formula & space group & system & functional & lowest two-atom swap energy from a machine-learned potential (MLIP-relaxed cells, no DFT relaxation) [eV] & MLIP energy of the most stable alternative ordering relative to the crystal (smallest cells, or any cell if clearly below the crystal, relaxed with the MLIP but not DFT) [meV atom⁻¹] \\
\hline
potassium barium niobium nitride KBaNb2N4 & P4mm & pair: Ba K & a learned potential & -0.09 & -14 \\
Ba6AuInN2 & Cm & pair: Au In & a learned potential & -0.10 & -10 \\
ruthenium rhodium antimonide RuRhSb2 & P2_1/m & pair: Rh Ru & a learned potential & -0.07 & -12 \\
Cu5Zn4Ga intermetallic & R-3m & pair: Ga Zn & a learned potential & -0.02 & -1 \\
Sc2Zr2MoTc7 intermetallic & R3m & pair: Mo Tc & a learned potential & -0.01 & 0.0 \\